Calculated properties

crystal; case; method; remark; result
amorphous mixed oxide of indium, gallium and zinc in the atomic proportions 2:1:2; hydroxyl's H at interstitial H (charge +1); r2SCAN; "such values missed their lab check, which had only other elements; a learned potential made the glass; some sites aren't minima in HSE06; some sites include a lasting rearrangement of the glass"; "mean abs(C_Q) for ²H over 28 sites 0.228 MHz; magnitude of the ²H NQCC C_Q, lowest of 28 sites 0.131 MHz; maximum magnitude of the ²H quadrupolar coupling constant C_Q over 28 sites 0.299 MHz; 1σ spread in the magnitude of C_Q(²H) across 28 sites 0.045 MHz; mean abs(C_Q) of ²H over 4 sites where the attached O is coordinated by 2 In 0.239 MHz; magnitude of the ²H NQCC C_Q, 3-site average for O–H groups bound through O to 2 In and 1 Ga 0.170 MHz"
fluorinated anatase TiO2(101), with 10.3 F per nm²; reaction Ti* + F* + H2(g) → TiH* + HF(g) at a top Ti atom (originally bonded to 4 O and 2 F), 1.16 nm² cell; HSE06-D3(BJ)//r2SCAN+rVV10; "not checked against measurements; a state may be metastable"; energy change on ligand uptake 1.61 eV